Calculated properties

β-silicon nitride (P6₃/m, hexagonal), Mg_Si center, net spin moment: 1 μB for charge -1, 0 μB for charge -2 by HISS + one-dimensional multiphonon theory with HSE06 coupling (remark: from an extrapolated curve; near or past the s-wave limit, so it only shows fast capture; such values missed their lab check badly, and real capture can be far faster) → hole-capture cross section of the -2 charge state at 300 K, direct multiphonon process 8.1e-15 cm²
Heusler Ni₂HfAl, r2SCAN lattice parameters and atomic positions by GGA-PBEsol → specific Sharvin conductance, (001) plane 0.703 ×10¹⁵ S/m², specific Sharvin conductance, (110) plane 0.801 ×10¹⁵ S/m², specific Sharvin conductance, (111) plane 0.868 ×10¹⁵ S/m²
reaction Ni(tmeda)Cl2* → NiCl2* + tmeda* on Si-terminated NiSi2(111), tmeda: tetramethylethylenediamine by optB88-vdW//rev-vdW-DF2 (remark: this method puts whole depositions too far uphill) → reaction energy relative to isolated adsorbed species, without coadsorbate interactions -0.91 eV
reorganized form of the bare monoclinic HfO₂ (001) facet after HBr adsorption to a coverage of 11.4 nm⁻², surface area of 1.05 nm² per cell by r²SCAN+rVV10 (remark: a rebuilt layer, which a real surface needn't reach; from a provisional projection) → average H–O ICOHP of added H bonded to 1 O -8.91 eV, mean hydrogen–oxygen bond order (ICOBI) for added hydrogen bound to 1 O 0.70